SiO2(101) surface (α-cristobalite) bearing 4.9 OH/nm² as single silanols, reaction O-SiHMe2* + O3 → O-SiHMe(OOOMe)* (oxidant's insertion; following O-H* + SiH2Me2 → O-SiHMe2* + H2; the grafted Si is bonded to one O of the surface), 1.63 nm² simulation cell
functional: transition-state theory on HSE06-D3(BJ)//r2SCAN+rVV10
remark: not checked against measurements; a lower path may exist; a spin crossing wasn't calculated; one determinant describes ozone poorly; other bonds change too
lg(r/s⁻¹) per free surface site, gas → TS, 1 Torr, 100 °C: -10.4
lg(r/s⁻¹) per free surface site, gas → TS, 1 Torr, 200 °C: -7.8
lg(r/s⁻¹) per free surface site, gas → TS, 1 Torr, 300 °C: -6.0
lg(r/s⁻¹) per free surface site, gas → TS, 1 Torr, 400 °C: -4.8
log k (base 10, s⁻¹) referenced to the adsorbed state, T = 100 °C: -3.4
log k (base 10, s⁻¹) referenced to the adsorbed state, T = 200 °C: -0.2

Si(110) with a monolayer of H (one on each outermost Si atom), etch step (*Si)(*SiH)Si(OH)2 + HF(g) → (*SiH)SiF(OH)2 + *SiH (HF breaking the Si-Si back bond; once the site has reacted with 1 H2O), lateral cell size: 1.25 nm²
functional: transition-state theory on RPBE//r2SCAN+rVV10
remark: r2SCAN+rVV10 missed its lab check on barriers
common logarithm of the rate in s⁻¹ per empty site for crossing the barrier from the gas at 1 Torr and 25 °C: -17.3
common logarithm of the rate in s⁻¹ per empty site for crossing the barrier from the gas at 1 Torr and 250 °C: -8.5
common logarithm of the rate in s⁻¹ per empty site for crossing the barrier from the gas at 1 Torr and 600 °C: -3.7
decadic logarithm of the barrier-crossing rate constant in s⁻¹ from the adsorbed state at 25 °C: -11.3
decadic logarithm of the barrier-crossing rate constant in s⁻¹ from the adsorbed state at 250 °C: -0.8